## Ti$_{2}$RhN (space group R$\bar{3}$m)
r2SCAN meta-GGA results
colour CIELAB (L*): 79
colour CIELAB (a*): 0.00
colour CIELAB (b*): 3
colour CIELAB (C*): 3

## La$_{3}$Al$_{9}$Ge$_{2}$ (space group Immm)
r2SCAN meta-GGA results
colour CIELAB (L*): 84
colour CIELAB (a*): 1
colour CIELAB (b*): 0.00
colour CIELAB (C*): 1

## ScCuAu$_{4}$Zn$_{2}$ (space group R$\bar{3}$m)
r2SCAN meta-GGA results
colour CIELAB (L*): 81
colour CIELAB (a*): 5
colour CIELAB (b*): 4
colour CIELAB (C*): 6

## Mg2Ni3Sn2 (space group R3m)
r2SCAN meta-GGA results
colour CIELAB (L*): 69
colour CIELAB (a*): 10
colour CIELAB (b*): 3
colour CIELAB (C*): 11

## SrIr$_{3}$Al$_{2}$ (space group P6/mmm)
r2SCAN meta-GGA results
colour CIELAB (L*): 84
colour CIELAB (a*): 3
colour CIELAB (b*): 10
colour CIELAB (C*): 11

## CaPt$_{5}$As$_{2}$ (space group Immm)
r2SCAN meta-GGA results
colour CIELAB (L*): 76
colour CIELAB (a*): -1
colour CIELAB (b*): 6
colour CIELAB (C*): 6

## LaNiO$_{3}$ (space group I4/mcm)
r2SCAN+U results
colour CIELAB (L*): 46
colour CIELAB (a*): 8
colour CIELAB (b*): 4
colour CIELAB (C*): 9

## CaPd$_{2}$Zn$_{2}$ (space group I4/mmm)
r2SCAN meta-GGA results
colour CIELAB (L*): 85
colour CIELAB (a*): -2
colour CIELAB (b*): 11
colour CIELAB (C*): 11